Calculated properties

crystal & symmetry & functional & energy of mixing from BaCa2F6 and SrCa2F6 in the Immm structure [meV/atom] \\
\hline
BaSrCa4F12 & C2/m & PBE+D3(BJ) & 1.956 \\